According to r2SCAN+rVV10, the Mn_Al defect in AlB2 (P6/mmm, no. 191) (1 in 24) (remark: doubtful) has a substitutional energy of -0.94 eV.

At the hybrid DFT (HSE06) level, the Pb_In defect in InNbO4 (C2/m, no. 12) (1 in 6) (remark: doubtful: it includes the strain energy of another functional's geometry) shows a substitutional energy of 2.95 eV.

At the DFT (r2SCAN) level, Zn substituting for Ga in Rh7Ga (Fm-3m) (1 in 4) shows a substitutional energy of 0.64 eV.

At the DFT-LDA level, the Pb_Tl defect in Tl2TeCl2Br4 (C2/m, no. 12) (1 in 8) (remark: doubtful: it includes the strain energy of another functional's geometry) shows a substitutional energy of 0.93 eV.

According to DFT (r2SCAN), the Ni_Ag defect (next to 4 Ag and 8 Au) in Au2Ag3 (I4/mmm, no. 139) (1 in 15) has a substitutional energy of 0.78 eV.

According to hybrid DFT (HSE06), the P_Cu defect in orthorhombic Cu2GeSe3 (Imm2, no. 44) (1 in 10) has a substitutional energy of 2.65 eV.

According to AM05, the Si_Al defect in InGaAl2N4 (I-42m, no. 121) (1 in 8) (remark: doubtful: it includes the strain energy of another functional's geometry) has a substitutional energy of 1.55 eV.

According to rVV10, Sb substituting for S (site 5 of 8) in CdHg2Zn5S8 (P3m1) (1 in 24) (remark: doubtful: it includes the strain energy of another functional's geometry) has a substitutional energy of 2.84 eV.

According to DFT (r2SCAN), the Ga_Sn defect in Heusler DyPd2Sn (1 in 8) (remark: doubtful: the cells may be in different spin or electronic states, so their differences needn't come from the stated change) has a substitutional energy of -1.41 eV.

According to DFT-LDA, the Pb_Al defect in a sheet of AlCl3 (1 in 8) (remark: doubtful: it includes the strain energy of another functional's geometry) has a substitutional energy of 3.78 eV.

At the DFT-LDA level, the Rh_Pd defect in Pd3In (Pm-3m, no. 221) (1 in 24) (remark: doubtful: it includes the strain energy of another functional's geometry) shows a substitutional energy of 0.73 eV.

At the hybrid DFT (HSE06) level, the Cu_Au defect (5-fold site) in Sr2Au3Sn4Ge (C222, no. 21) (1 in 9) shows a substitutional energy of 0.52 eV.

At the PET-MAD-S 1.6 (machine-learned potential) level, the Ge_Sn defect in Y6NiSn2 (P-62m, no. 189) (1 in 6) shows a substitutional energy of 0.07 eV.

At the HSE06+D3(BJ) level, V substituting for W (site 2 of 2) in WMoS3Se (P-6m2) (1 in 6) (remark: doubtful: it includes the strain energy of another functional's geometry) shows a substitutional energy of -0.12 eV.

According to r2SCAN+SOC, Bi substituting for Ag (site 1 of 2) in 4H-Ag (P63/mmc) (1 in 48) (remark: doubtful: it includes the strain energy of another functional's geometry) has a substitutional energy of 0.67 eV.

At the r2SCAN+D3(BJ)+SOC level, Cl substituting for N in TaMoN (P4/nmm) (1 in 8) shows a substitutional energy of 5.47 eV.